H2 adsorbed on Mo(321) by detailed balance with unit sticking on RPBE//rev-vdW-DF2 (remark: the same calculation in rev-vdW-DF2 missed its lab check on binding energies) => log10 k_des(200 °C) in s⁻¹ 12.1, log10 k_des(300 °C) in s⁻¹ 12.5, log10 k_des(400 °C) in s⁻¹ 12.8
adsorbed MoOCl4 on Si-terminated tetragonal MoSi2(112) by detailed balance with unit sticking on optB88-vdW//rev-vdW-DF2 (remark: the same calculation in rev-vdW-DF2 missed its lab check on binding energies; the surface itself rearranges) => log10 k_des(200 °C) in s⁻¹ -13.7, log10 k_des(300 °C) in s⁻¹ -8.3, log10 k_des(400 °C) in s⁻¹ -4.6